Computed values

Within Meep, on r²SCAN, NbWSi4 [P4/mmm] is found to have a wire-grid PER at 365 nm of 62.5 dB and a WGP transmittance at 365 nm of 58 %.
Within Meep, on r²SCAN with the gap of HSE06, Li₃Cd₂SiAs [No. 115] (gap: HSE06, wavelength: 365, period: 100, width: 30, height: 150) is found to have a wire-grid PER at 365 nm of 41.6 dB and a WGP transmittance at 365 nm of 62 %.
Within Meep, on r²SCAN+rVV10, TaWSi4 [P4/mmm] is found to have a wire-grid PER at 365 nm of 60.2 dB and a WGP transmittance at 365 nm of 58 %.